First-principles data

[r²SCAN] (211)-oriented trirutile V2WO6 surface: surface energy = 1.2 J/m2
[r²SCAN] HoBiO3 in R3c, #161: lattice thermal conductivity along a at 300 K by the Boltzmann equation in r2SCAN = 3.47 W/(m K), lattice thermal conductivity along b at 300 K by the Boltzmann equation in r2SCAN = 3.47 W/(m K), lattice thermal conductivity along c at 300 K by the Boltzmann equation in r2SCAN = 3.27 W/(m K), free path beyond which half of the heat is carried at 300 K by the Boltzmann equation in r2SCAN = 32.5 nm, mean lattice thermal conductivity with one isotope of each element at 300 K by the Boltzmann equation in r2SCAN = 3.40 W/(m K), share of the heat-carrying phonons' scattering that is by four-phonon collisions at 300 K by the Boltzmann equation in r2SCAN = 11.3 %
[r2SCAN, from the optical spectrum] Ca3RhC4 in Immm, #71: plasma energy of the free electrons = 3.54 eV
[HSE] BaZnSbF in P4/nmm, #129: calculated least direct gap = 0.11 eV
[r2SCAN+rVV10] (110)-oriented Sr4Cu2O7 surface in Cmmm, #65: surface energy = 0.7 J/m2
[optB86b-vdW] Sn5SbTe4 in I4/mmm: net moment = 0.0 μB/atom
[r²SCAN] TiCu3 in Pmmn: energy of formation = -0.1 eV/atom
[r²SCAN] Ag2MgGeS4 in Pc, #7: bulk modulus = 59 GPa
[r²SCAN] TaMo8 in I4/mmm, #139: density = 11.02 g/cm³, energy above competing phases = 3 meV/atom, cohesive energy = 5.95 eV/atom, states at Fermi level = 0.44 per eV per atom
[r²SCAN] CeMo2Si2C in P4/mmm, #123: volume = 16 Å³/atom
[Boltzmann equation in r2SCAN, with Cd's mass set to 200.6] ordered Hg0.75Cd0.25Te in P-43m, #215, temperature: 300, mass of: Cd, mass: 200.6 (remark: without scattering by electrons): mean lattice thermal conductivity at 300 K by the Boltzmann equation in r2SCAN, with one element's mass changed = 0.91 W/(m K), lattice thermal conductivity in its best direction at 300 K by the Boltzmann equation in r2SCAN, with one element's mass changed = 0.91 W/(m K), lattice thermal conductivity in its worst direction at 300 K by the Boltzmann equation in r2SCAN, with one element's mass changed = 0.91 W/(m K), ratio of the best direction's lattice thermal conductivity to the worst's at 300 K by the Boltzmann equation in r2SCAN, with one element's mass changed = 1.00, mean lattice thermal conductivity with one isotope of each element at 300 K by the Boltzmann equation in r2SCAN, with one element's mass changed = 0.92 W/(m K), lattice thermal conductivity along a at 300 K by the Boltzmann equation in r2SCAN, with one element's mass changed = 0.91 W/(m K)
[r²SCAN] Tl3BS3 in P21/m: net moment = 0.0 μB/atom